First-principles data

[rev-vdW-DF2//r2SCAN+rVV10] SiOCH, modeled as methylated amorphous SiO₂ with 2.8 Si-CH₃ and 1.4 OH per nm², reaction O-H* + SiMe2(NMe2)2 → O-SiMe2(NMe2)* + HNMe2 (SiMe2(NMe2)2 = bis(dimethylamino)dimethylsilane), A = 1.45 nm² per cell (remark: r2SCAN+rVV10 missed its lab check on barriers; one patch of a glass that a learned potential made; the slab may have a lower form): activation energy E_a referenced to the adsorbed state = 0.56 eV, transition-state energy relative to the separated reactants = -0.31 eV